DFT results

hybrid DFT (HSE06) gives interstitial-type O defect near the interface of a monoclinic HfO₂(001) layer on non-crystalline SiO₂ (site in a-SiO₂ at 0.1 Å from interface no. 2, coordinated by 2 Si in the 0 state and by 2 Si in the -2 state) (remark: one site in one model; a metastable level; the defect moves or rebonds away from this site; its depth differs with its charge; this method missed its lab check) a thermodynamic transition level ε(0/-1) referenced to the valence band maximum of monoclinic HfO₂ of 2.25 eV, a (0/-1) charge transition level below the CBM of monoclinic HfO₂ of 3.43 eV, a (0/-1) charge transition level above the VBM of amorphous SiO₂ of 2.86 eV and a trap level (0/-1) below EC of a-SiO₂ of 4.61 eV.